## amorphous Al2O3 film surface with an areal OH density of 7.2/nm², reaction Mo(CO)6 → Mo(CO)5* + CO at a full inhibitor layer of (dimethylamino)trimethylsilane (bound by SiMe3(NMe2) + H* → SiC3H9* + C2H7N; 2.7 per nm²), less one molecule per cell,, 1.11 nm² cell, gas at 10 Pa
transition-state theory on optB88-vdW//r²SCAN+rVV10 results
remark: not checked against measurements; one patch of a glass that a learned potential made; the slab has a lower form; with estimated vibrations
Arrhenius activation energy of the reaction from the adsorbed state at 250 °C: 1.23 eV
base-10 logarithm of the unimolecular rate constant from the adsorbed state in s⁻¹ at 250 °C: -0.4
log10 of the rate constant of the reverse reaction in s⁻¹ at 250 °C: 4.2
log10 of the reactive sticking coefficient at 250 °C: -9.7

## gaseous InH3(OMe2), name: (dimethyl ether)trihydridoindium
ωB97M-V//ωB97X-D3(BJ) results
remark: not checked against measurements; DFT may falsely share the charge between the ion's pieces
IE_ad (rearranged cation structure): 8.57 eV

## methylated amorphous SiO2 with 2.8 × 10¹⁴ Si-CH3/cm² and 1.4 × 10¹⁴ OH/cm² (SiOCH model), reaction O-H* + Ru(EtCp)(dmpd) → O-Ru(EtCp)* + Hdmpd (Ru(EtCp)(dmpd) = (2,4-dimethylpentadienyl)(ethylcyclopentadienyl)ruthenium), 1.45 nm² cell, gas at 10 Pa
transition-state theory on ωB97M-V//r²SCAN+rVV10 results
remark: not checked against measurements; one patch of a glass that a learned potential made; the slab may have a lower form
Arrhenius-form activation energy for release of the gaseous product from the surface at 250 °C: 1.59 eV
lg(k_des/s⁻¹) for gaseous product desorption, T = 250 °C: 4.4

## one Cr atom on free-standing graphene with a single C vacancy whose 3 rim atoms are replaced by N
r²SCAN+rVV10 results
remark: not checked against measurements; the saddle is unconfirmed; leaving the opening costs more
trans-sheet penetration energy barrier measured from the as-landed position: 1.95 eV

## Mo(110), with half a layer of O in threefold hollows (2×1), surface Mo atom (bonded to O and 10 Mo, and to Cl of the adsorbate; 1.1 Å below the adsorbate-free surface's top heavy atom; one of 3 alike) beside intact adsorbed TiCl4, coverage 0.89 per nm²
r²SCAN ΔSCF on r²SCAN+rVV10 geometries results
remark: its lab check passed, but had no case like this; partly dissociated, with a bond stretched by over 18%; at best metastable, as a reacted form is lower
molybdenum 3d5/2 electron binding energy below the Fermi level after calibration against a single experimental peak: 228.08 eV
Mo 3d5/2 CLS relative to the substrate component: 0.19 eV
initial-state component of the Mo 3d5/2 binding energy shift with respect to the substrate line: 0.35 eV
final-state contribution to the Mo 3d5/2 core-level shift relative to the substrate peak: -0.16 eV

## Ru(0001) with one hcp-bound O atom per four top-layer Ru atoms (2×2 periodicity), C atom (bonded to 3 H and Si; C-Si 1.86 Å; one of 2 alike) of intact adsorbed SiMe3(NMe2), coverage 0.99 per nm²
r²SCAN on r²SCAN+rVV10 geometries results
ground-state Bader charge of C: -0.72 e
range of initial-state C 1s core-level shifts among like atoms (max − min): 0.12 eV

## amorphous multicomponent oxide with In, Ga and Zn cations in a mole ratio of 2:1:3, O atom (bonded to 3 In and 1 Zn at 2.00 to 2.19 Å), defect-free, quenched sample 1
LAK on r²SCAN geometries results
remark: such values missed their lab check; a learned potential made the glass
NQCC C_Q for ¹⁷O: 1.77 MHz

## bare Cu(111), reaction [C4H9S]* + MoCl5 → Cl* + [C4H9S]MoCl4 at a full inhibitor layer of butanethiol (bound by BuSH → C4H9S* + ½ H2; 6.1 per nm²), 1.48 nm² cell, gas at 10 Pa
transition-state theory on rev-vdW-DF2//r²SCAN+rVV10 results
remark: not checked against measurements; a higher saddle may lie on the way; an inhibitor lifts off the surface, over an unknown barrier; from a constrained structure, not a true saddle; includes a rearrangement of the surface; the adsorbed precursor is ionized, so this holds only at about one per cell; the top may be a constrained point on the way into the layer; with estimated vibrations
Arrhenius activation energy of the reaction from the adsorbed state at 400 °C: 2.60 eV
base-10 logarithm of the unimolecular rate constant from the adsorbed state in s⁻¹ at 400 °C: -7.1